Computed values

[PET-OMat-S (machine-learned potential)] molybdenum niobium germanide Mo₂NbGe₆ in C222: volume per atom = 15.8 Å^3/atom